We ran r²SCAN on the (10-1) surface of Hf6C5 in C2/m and found that its work function is 3.48 eV.
When a CrB-type ZrSi(001) slab is calculated with r²SCAN, the work function is 3.54 eV.
When an InZr4N3(10-10) slab in P6_3/mmc, No. 194 is calculated with r²SCAN, the work function is 3.11 eV.
We ran r²SCAN on a ζ-Fe2N-type W2C(102) slab and found that its work function is 4.83 eV. When W2C (phase not stated) is measured, the work function is 4.58 eV (thermionic emission).